We ran LAK on r2SCAN geometries on an O atom (bonded to 3 In and 1 Ga; 2.93 Å from the defect) at interstitial H (charge +1; as a hydroxyl; nearest metals In at 2.5 Å, Ga at 2.5 Å, Zn at 2.5 Å, In at 2.5 Å and In at 3.0 Å) in glassy InGaZnO4 (remark: such values missed their lab check; a learned potential made the glass; the sign means little, as η is near 1) and found that its C_Q(¹⁷O) is 1.59 MHz.